First-principles data

Crystal & Case & Functional & Remark & Result \\
\hline
aqueous cleavage of the Si-O bond of Si(C(CH$_{3}$)$_{3}$)(OH)$_{2}$-OSiH$_{3}$ (a cluster model of a low-k film or a silane's monolayer) by HF with H$_{3}$O⁺ & 3 additional explicit water molecules, 1 M preassociated etchant, associative pathway & ωB97M-V/SMD//B3LYP-D4 & this method missed its lab check; in ωB97M-V/SMD it lies below a neighboring minimum, so is no barrier from that side & G$_{rel}$ of the 3rd TS (H transfer, T = 25 °C, zero at separated reactants) 52.8 kJ/mol; Gibbs free energy change at 25 °C on going from the separated reactants to transition state 4 (breaking of the Si-O bond) 49.4 kJ/mol \\
wet-etch cleavage of the Hf–O bond of Hf(OH)$_{3}$–OZr(OH)$_{3}$ (doped/mixed HfO$_{2}$ cluster model) by H$_{2}$O$_{2}$(aq), O–O preserved & explicit solvation by 3 further H2O, 1 mol dm⁻³ etchant, mechanism in which the metal first coordinates the new ligand & PBE0-D3(BJ)/SMD//B3LYP-D4 & this method missed its lab check; in ωB97M-V/SMD it lies below a neighboring minimum, so is no barrier from that side; includes the metal's uptake of water; the metal may hold too few waters; forms with a further bridge, which can be much lower, were left out & G$_{rel}$ of the 3rd TS (H transfer, T = 25 °C, zero at separated reactants) -85.9 kJ/mol \\
the aqueous cleavage of the Ge-O bond of GeF3-OSi(OH)3 (a cluster model of a silicate of Ge) by HCl & 3 further explicit waters, etchant at 1 mol/L, its parts already together, associative path & PBE0-D3(BJ)/SMD//B3LYP-D4 & this method missed its lab check; in ωB97M-V/SMD it lies below a neighboring minimum, so is no barrier from that side & G$_{rel}$ of the 3rd TS (H transfer, T = 25 °C, zero at separated reactants) -26.7 kJ/mol; ΔG(TS4) vs. separated reactants (H transfer, 25 °C) -16.2 kJ/mol \\
cleavage of the Si–Ge bond by HF in water for the SiH$_{2}$(GeH$_{3}$)-GeH$_{3}$ cluster model of SiGe & 6 additional explicit water molecules, 1 M etchant, associative mechanism & LC-ωPBE-D3(BJ)/SMD//B3LYP-D4 & this method missed its lab check; in ωB97M-V/SMD it lies below a neighboring minimum, so is no barrier from that side & G$_{rel}$ of the 3rd TS (H transfer, T = 25 °C, zero at separated reactants) 103.0 kJ/mol \\
aqueous cleavage of the Si-O bond of Si(OH)3-OB(OH)3⁻ (a cluster model of borosilicate glass) by HF2⁻ with NH4⁺ & 3 additional explicit water molecules, 1 M preassociated etchant, associative pathway & ωB97M-V/C-PCM//B3LYP-D4 & this method missed its lab check; in ωB97M-V/SMD it lies below a neighboring minimum, so is no barrier from that side & ΔG‡ for Si-O bond cleavage via TS3 measured from the separated reactants at 25 °C 6.9 kJ/mol \\
H$_{3}$PO$_{4}$-mediated Si–O bond cleavage of SiF$_{3}$-OH in water & 3 additional explicit water molecules, 1 M etchant, associative mechanism & ωB97M-V/C-PCM//B3LYP-D4 & this method missed its lab check; no saddle was found, so a constrained structure stands in for it & ΔG‡ for Si-O bond cleavage via TS3 measured from the separated reactants at 25 °C 39.7 kJ/mol \\
splitting of the silicon model compound Si(SiH$_{3}$)F$_{2}$-SiH$_{3}$ at the Si-Si bond by the HF$_{2}$⁻ anion in water & 6 additional explicit water molecules, 1 M etchant, associative mechanism & ωB97M-V/SMD//B3LYP-D4 & this method missed its lab check; no saddle was found, so a constrained structure stands in for it & relative free energy of TS3 with respect to the isolated reactants (Si-Si bond scission, at 25 °C) 41.1 kJ/mol \\
the aqueous cleavage of the Si-Ge bond of Si(OH)-Ge at a corner of a ten-atom cage cut from silicon and capped with H, as on a (111) face, with Si elsewhere (a cluster model of SiGe) by HF & 3 further explicit waters, etchant at 1 mol/L, associative path & LC-ωPBE-D3(BJ)/SMD//B3LYP-D4 & this method missed its lab check; in ωB97M-V/SMD it lies below a neighboring minimum, so is no barrier from that side & G$_{rel}$ of the 3rd TS (H transfer, T = 25 °C, zero at separated reactants) 69.0 kJ/mol \\